First-principles data

When F on O's site in amorphous InGaZnO4 (cooled at 3 K/ps) (at an O site originally bonded to Zn at 2.02 Å, In at 2.07 Å, Zn at 2.10 Å, In at 2.12 Å, Fermi level at the conduction band minimum, against ½F2 and ½O2) is calculated with HSE06 (relaxed in HSE06) (remark: a learned potential made the glass; not checked against measurements; one site in one model; includes a lasting rearrangement of the glass), the charged-state formation energy (q = +1) is -1.09 eV.

We ran r²SCAN with semicore states on an O atom (bonded to 3 Ga at 1.82 to 1.89 Å) in amorphous indium-gallium oxide (1:5 In:Ga) (defect-free, quenched sample 6) (remark: such values missed their lab check; a learned potential made the glass) and found that its NQCC C_Q for ¹⁷O is 5.21 MHz.

When C on O's site next to Ti on Hf's site in HfO2 in Pca21 (charge +1, spin 1/2, on the O site with 3 Hf at a mean 2.10 Å, about C1 symmetry, nucleus: Hf with 7 O at 2.09 to 2.27 Å, 3.11 Å from the atom with the most spin) is calculated with DD-PBE0 on HSE06 geometries (remark: hardly checked against measurements for such a metal; this charge is never the stable one; the electron may be partly the host's own; the isotropic part lacks core polarization), the isotropic hyperfine coupling constant of ¹⁷⁷Hf is 19.3 MHz and the ¹⁷⁷Hf dipolar HFC A_dip (A∥ = A_iso + 2A_dip) is 1.48 MHz.

When the (Ga_Ti–V_O) defect complex in rutile TiO2 (charge 0, spin 1/2, about C1 symmetry, nucleus: Ga with 5 O at 1.83 to 1.95 Å, part of the defect, 7.3 Å from the atom with the most spin) is calculated with hybrid DFT (HSE06) (remark: the defect's images may have set the spin's place; the isotropic part lacks core polarization), the ⁶⁹Ga isotropic hyperfine coupling is 0.38 MHz and the dipolar hyperfine coupling T(⁶⁹Ga) (A∥ = A_iso + 2T) is -0.03 MHz.

We ran HSE06-D3(BJ)//r²SCAN+rVV10 on the reaction Al* + 3 F* + SiH4(g) → Al vacancy + AlHF2(g) + SiH3F(g) at a top Al atom (originally bonded to 6 F) on 6-fold site of α-AlF3(01-12) (1.92 nm² cell) (remark: r2SCAN+rVV10 missed its lab check on which materials etch) and found that its overall reaction energy per removed atom is 5.74 eV.

When HCO adsorbed on Ru(0001) precovered with 5.9 Cl per nm² (1.02 nm² cell) is calculated with rev-vdW-DF2, the shortest C–Ru bond length between adsorbate and surface is 2.12 Å, the shortest O–Ru bond length between adsorbate and surface is 2.06 Å, the r(C–H) within the adsorbate is 1.11 Å and the r(C–O) within the adsorbate is 1.30 Å.

We ran r²SCAN+rVV10//rev-vdW-DF2 on CH2CH on the Al/Cu-terminated (101) facet of the θ phase of CuAl2 (remark: the same calculation in rev-vdW-DF2 missed its lab check) and found that its formation energy ΔE_f with respect to gaseous CH4 and H2 is 2.12 eV.

When SiH3 on Si-terminated tetragonal MoSi2(112) in the presence of preadsorbed iodine (5.6 × 10¹⁴ atoms/cm²) (1.24 nm² cell) is calculated with rev-vdW-DF2 (remark: the surface itself rearranges; the search may have missed a lower arrangement of the layer), the shortest Si–Mo bond length between adsorbate and surface is 2.52 Å, the shortest Si(adsorbate)–Si(surface) bond length is 2.83 Å, the shortest H–Si bond length between adsorbate and surface is 1.64 Å and the r_max(Si–H), adsorbate-internal bonds is 1.66 Å.

We ran rev-vdW-DF2 on the surface step TiCl4* + H* → TiCl3* + HCl* on the Al-terminated Al3Ti(110) surface carrying 17.1 preadsorbed H per nm² (1.4 nm² cell) (remark: the barrier may be far too high, as the path may not begin at the reactant's lowest pose; the surface itself rearranges; the layer rearranges into a higher form than its reference, and a lower one may exist; the search may have missed a lower arrangement of the layer) and found that its d(Ti–Cl) at the transition state for the bond being cleaved is 3.48 Å, its d(Cl–H) at the transition state for the incipient bond is 1.34 Å, its abs(ν_imag) at the TS, rigid slab is 26 1/cm, its Q_ads^TS (Bader, net) is -1.14 e and its ZPVE correction to the forward barrier height is -0.02 eV.

When the reaction O-TaCl3(OH)* + H2O → O-TaCl2(OH)2* + HCl (co-reactant's ligand exchange; following O-H* + TaCl5 → O-TaCl4* + HCl and then O-TaCl4* + H2O → O-TaCl3(OH)* + HCl; the grafted Ta is bonded to one O and one OH of the surface) on α-cristobalite SiO2(101) surface with 4.9 single silanol groups/nm² (1.63 nm² cell) is calculated with r²SCAN+rVV10 (remark: this method missed its lab check on barriers; no saddle was found), the ΔE‡ relative to the adsorbed reactants is 1.21 eV and the effective activation barrier E_eff (maximum height of any state above any preceding state, desorption included) is 1.21 eV.

We ran DFT-PBEsol on a single Ti adatom at a square-microfacet (A-type) step on the Al(111) surface (remark: the same calculation in r2SCAN+rVV10 missed its lab check on barriers; the adatom is metastable, as it's lower once it enters or rearranges the surface) and found that its terrace migration energy for hopping, upper terrace is 0.109 eV, its ledge diffusion barrier, hopping at the foot of the step is 0.359 eV, its E_a for step descent by hopping (initial state at the upper step edge) is 1.021 eV, its Ehrlich-Schwoebel (ES) barrier, hopping mechanism, as descent saddle minus terrace saddle is 0.810 eV, its E_a for step descent by exchange (initial state at the upper step edge) is 0.002 eV and its Ehrlich–Schwöbel barrier via atomic exchange (saddle-point energy at the step minus that on the terrace) is -0.210 eV.

We ran r²SCAN molecular dynamics on one impact of a neutral 25 eV Xe atom on Si(100)-(2×1):Cl with one Cl per dimer Si atom (incident along the normal, on a line that passes 1.91 Å from Si 1.2 Å below the top and 0.14 Å from Si 2.5 Å below the top, slab at 0 K, depths below the host's highest atom, negative above it) (remark: one trajectory, not a mean) and found that its distance from the impinging particle to its closest neighbor after 576.7 fs of simulation time is 2.87 Å.